Calculated properties

Compound & Space group & Functional & Remark & Density ρ [g cm⁻³] & experimental value \\
\hline
intermetallic BaSr4 & C2/m, No. 12 & r2SCAN meta-GGA & - & 2.78 & - \\
bismuth tantalum oxide Bi3TaO7 & C2221, No. 20 & r2SCAN meta-GGA & - & 9.33 & Bi3TaO7 (phase not stated): density 9.327 g/cm³ (from XRD lattice parameters) \\
YTa(PO4)2(SO4) & Cc & r2SCAN meta-GGA & - & 3.52 & - \\
(NH4)2B12H12 & Fm-3, No. 202 & r2SCAN+rVV10 & - & 0.95 & - \\
Lu15ZrO24 & C2 & r2SCAN meta-GGA & - & 9.28 & - \\
calcium niobium nitride CaNb2N4 & Cmcm, No. 63 & r2SCAN meta-GGA & - & 5.60 & - \\
gold chromium sulfide AuCrS2 & R3m, No. 160 & r2SCAN meta-GGA & - & 7.18 & - \\
lanthanum gallium aluminum oxide La2GaAlO6 & C2/m, No. 12 & r2SCAN meta-GGA & - & 6.89 & - \\
rock salt NpP & - & r2SCAN meta-GGA & - & 9.32 & - \\
BiF3 & P-3c1 & r2SCAN meta-GGA & - & 8.60 & BiF3 (cubic, Fm-3m): density 8.3 g/cm³ (298 K) \\
intermetallic Ba2AuIn3Ga4 & P-4m2, No. 115 & r2SCAN meta-GGA & - & 7.18 & - \\
intermetallic Mg4AgIn3 & P4/mmm, No. 123 & r2SCAN meta-GGA & - & 5.28 & - \\
zirconium tantalum nitride Zr3TaN2 & Cmcm, No. 63 & r2SCAN meta-GGA & - & 8.70 & - \\
intermetallic Ni2CuZn6 & P-3m1, No. 164 & r2SCAN meta-GGA & - & 8.46 & - \\
calcium tin oxide Ca7Sn3O2 & Cmmm, No. 65 & r2SCAN meta-GGA & - & 3.94 & - \\
Sr2AgCuS2F2 & P-4m2, No. 115 & r2SCAN meta-GGA & - & 5.21 & - \\
uranium aluminum carbide U2Al3C4 & P63/mmc, No. 194 & r2SCAN meta-GGA & - & 8.43 & - \\
intermetallic La2NiPt4Sn3 & P-4m2, No. 115 & r2SCAN meta-GGA & - & 11.3 & - \\
intermetallic ZrCoGa2 & I4mm, No. 107 & r2SCAN meta-GGA & - & 7.94 & - \\
intermetallic Fe5Co & Cmmm, No. 65 & r2SCAN meta-GGA & - & 8.10 & - \\
Y2CoRuO6 & P21/c & r2SCAN+U & - & 6.30 & - \\
TaNi14Al & P4/mmm & r2SCAN meta-GGA & - & 9.69 & - \\
intermetallic La3InAl8 & R3m, No. 160 & r2SCAN meta-GGA & - & 4.73 & - \\
strontium magnesium nitride SrMgN & Cmcm, No. 63 & r2SCAN+rVV10 & elastically unstable & 3.12 & - \\
Ce2H2TeSe & P-3m1, No. 164 & r2SCAN meta-GGA & - & 6.56 & - \\
intermetallic Ba3Sr4Ca2 & C2/m, No. 12 & r2SCAN meta-GGA & - & 2.75 & - \\
Ag2AuAsSe4 & I-4, No. 82 & r2SCAN+rVV10 & - & 6.54 & - \\
C8H9N5O2S & P-1 & r2SCAN+rVV10 & - & 1.60 & - \\
intermetallic Mg2AuIn8 & P4/mmm, No. 123 & r2SCAN meta-GGA & elastically unstable & 7.25 & - \\
VCrGe & Pnma & r2SCAN meta-GGA & - & 6.85 & - \\
barium tin ruthenium oxide BaSnRuO6 & P-31c, No. 163 & r2SCAN meta-GGA & elastically unstable & 5.36 & - \\
uranium rhodium silicide URh2Si2 & I4/mmm, No. 139 & r2SCAN meta-GGA & - & 10.1 & - \\